Computed values

Calculations on gaseous Mo(CO)3(PF3) (name: tricarbonyl(trifluorophosphine)molybdenum) with binary-encounter-Bethe (BEB) theory on Hartree-Fock orbitals with an ωB97M-V threshold (remark: not checked against measurements; Hartree-Fock's electronic state may differ from DFT's) yield a total EI cross section (70 eV) of 17.6 Å², a total EI cross section (100 eV) of 18.1 Å², a total EI cross section (200 eV) of 15.6 Å², a total EI cross section (500 eV) of 9.82 Å² and a total EI cross section (1000 eV) of 6.14 Å².
With binary-encounter-Bethe (BEB) theory on Hartree-Fock orbitals with an ωB97M-V threshold, we obtain for gaseous GaMe2(NSi2H6) (name: (disilylamido)dimethylgallium) (remark: not checked against measurements) a total EI cross section (70 eV) of 18.6 Å², a total EI cross section (100 eV) of 17.9 Å², a total EI cross section (200 eV) of 14.0 Å², a total EI cross section (500 eV) of 8.25 Å² and a total EI cross section (1000 eV) of 5.05 Å².
With binary-encounter-Bethe (BEB) theory on Hartree-Fock orbitals with an ωB97M-V threshold, we obtain for gaseous TiOI (name: iodooxotitanium) (remark: not checked against measurements; its ionization threshold is unsure; Hartree-Fock's electronic state may differ from DFT's) a total EI cross section (70 eV) of 10.3 Å², a total EI cross section (100 eV) of 9.72 Å², a total EI cross section (200 eV) of 7.55 Å², a total EI cross section (500 eV) of 4.41 Å² and a total EI cross section (1000 eV) of 2.67 Å².
With binary-encounter-Bethe (BEB) theory on Hartree-Fock orbitals with an ωB97M-V threshold, we obtain for gaseous LaH2(NH2) (name: amidodihydridolanthanum) (remark: not checked against measurements; Hartree-Fock's electronic state may differ from DFT's) a total EI cross section (70 eV) of 9.73 Å², a total EI cross section (100 eV) of 9.14 Å², a total EI cross section (200 eV) of 6.94 Å², a total EI cross section (500 eV) of 3.95 Å² and a total EI cross section (1000 eV) of 2.36 Å².
Calculations on gaseous SiMe3(SH) (name: trimethyl(sulfanyl)silane) with binary-encounter-Bethe (BEB) theory on Hartree-Fock orbitals with an ωB97M-V threshold (remark: not checked against measurements) yield a total EI cross section (70 eV) of 15.8 Å², a total EI cross section (100 eV) of 15.1 Å², a total EI cross section (200 eV) of 11.6 Å², a total EI cross section (500 eV) of 6.61 Å² and a total EI cross section (1000 eV) of 3.96 Å².
Calculations on gaseous As(tBu) (name: (tert-butyl)arsenic) with binary-encounter-Bethe (BEB) theory on Hartree-Fock orbitals with an ωB97M-V threshold (remark: not checked against measurements) yield a total EI cross section (70 eV) of 14.9 Å², a total EI cross section (100 eV) of 14.2 Å², a total EI cross section (200 eV) of 10.9 Å², a total EI cross section (500 eV) of 6.23 Å² and a total EI cross section (1000 eV) of 3.74 Å².
Calculations on gaseous TiCl2(OH) (name: dichloro(hydroxo)titanium) with binary-encounter-Bethe (BEB) theory on Hartree-Fock orbitals with an ωB97M-V threshold (remark: not checked against measurements; Hartree-Fock's electronic state may differ from DFT's) yield a total EI cross section (70 eV) of 11.6 Å², a total EI cross section (100 eV) of 11.2 Å², a total EI cross section (200 eV) of 8.98 Å², a total EI cross section (500 eV) of 5.32 Å² and a total EI cross section (1000 eV) of 3.24 Å².
With binary-encounter-Bethe (BEB) theory on Hartree-Fock orbitals with an ωB97M-V threshold, we obtain for gaseous Rh(CO)(NO) (name: carbonyl(nitrosyl)rhodium) (remark: not checked against measurements; its ionization threshold is unsure; Hartree-Fock's electronic state may differ from DFT's) a total EI cross section (70 eV) of 10.7 Å², a total EI cross section (100 eV) of 10.9 Å², a total EI cross section (200 eV) of 9.32 Å², a total EI cross section (500 eV) of 5.83 Å² and a total EI cross section (1000 eV) of 3.63 Å².
With binary-encounter-Bethe (BEB) theory on Hartree-Fock orbitals with an ωB97M-V threshold, we obtain for gaseous BMe2(NHMe) (name: dimethyl(methylamino)borane) (remark: not checked against measurements) a total EI cross section (70 eV) of 12.8 Å², a total EI cross section (100 eV) of 12.5 Å², a total EI cross section (200 eV) of 9.93 Å², a total EI cross section (500 eV) of 5.81 Å² and a total EI cross section (1000 eV) of 3.52 Å².
Calculations on gaseous Te(CF3) (name: (trifluoromethyl)tellurium) with binary-encounter-Bethe (BEB) theory on Hartree-Fock orbitals with an ωB97M-V threshold (remark: not checked against measurements) yield a total EI cross section (70 eV) of 8.30 Å², a total EI cross section (100 eV) of 8.34 Å², a total EI cross section (200 eV) of 7.04 Å², a total EI cross section (500 eV) of 4.40 Å² and a total EI cross section (1000 eV) of 2.75 Å².
With binary-encounter-Bethe (BEB) theory on Hartree-Fock orbitals with an ωB97M-V threshold, we obtain for gaseous GeMe2F (name: fluorodimethylgermanium) (remark: not checked against measurements) a total EI cross section (70 eV) of 9.66 Å², a total EI cross section (100 eV) of 9.50 Å², a total EI cross section (200 eV) of 7.65 Å², a total EI cross section (500 eV) of 4.55 Å² and a total EI cross section (1000 eV) of 2.77 Å².
Calculations on gaseous GeCl2(C2H4) (name: dichloro(ethylene)germanium) with binary-encounter-Bethe (BEB) theory on Hartree-Fock orbitals with an ωB97M-V threshold (remark: not checked against measurements) yield a total EI cross section (70 eV) of 14.7 Å², a total EI cross section (100 eV) of 14.0 Å², a total EI cross section (200 eV) of 10.8 Å², a total EI cross section (500 eV) of 6.14 Å² and a total EI cross section (1000 eV) of 3.67 Å².
With binary-encounter-Bethe (BEB) theory on Hartree-Fock orbitals with an ωB97M-V threshold, we obtain for gaseous InCl2(OH2) (name: aquadichloroindium) (remark: not checked against measurements) a total EI cross section (70 eV) of 12.2 Å², a total EI cross section (100 eV) of 11.9 Å², a total EI cross section (200 eV) of 9.65 Å², a total EI cross section (500 eV) of 5.82 Å² and a total EI cross section (1000 eV) of 3.58 Å².
With binary-encounter-Bethe (BEB) theory on Hartree-Fock orbitals with an ωB97M-V threshold, we obtain for gaseous RhS2 (name: rhodium disulfide) (remark: not checked against measurements; its ionization threshold is unsure; Hartree-Fock's electronic state may differ from DFT's; a ground state's spin is unsure; a species has a lower, rearranged form) a total EI cross section (70 eV) of 11.7 Å², a total EI cross section (100 eV) of 11.3 Å², a total EI cross section (200 eV) of 8.89 Å², a total EI cross section (500 eV) of 5.21 Å² and a total EI cross section (1000 eV) of 3.16 Å².
With binary-encounter-Bethe (BEB) theory on Hartree-Fock orbitals with an ωB97M-V threshold, we obtain for gaseous Co(PF3)3 (name: tris(trifluorophosphine)cobalt) (remark: not checked against measurements; Hartree-Fock's electronic state may differ from DFT's) a total EI cross section (70 eV) of 15.8 Å², a total EI cross section (100 eV) of 17.2 Å², a total EI cross section (200 eV) of 16.2 Å², a total EI cross section (500 eV) of 10.9 Å² and a total EI cross section (1000 eV) of 7.03 Å².
With binary-encounter-Bethe (BEB) theory on Hartree-Fock orbitals with an ωB97M-V threshold, we obtain for gaseous GaClI (name: chloroiodogallium) (remark: not checked against measurements) a total EI cross section (70 eV) of 11.1 Å², a total EI cross section (100 eV) of 10.4 Å², a total EI cross section (200 eV) of 7.91 Å², a total EI cross section (500 eV) of 4.62 Å² and a total EI cross section (1000 eV) of 2.83 Å².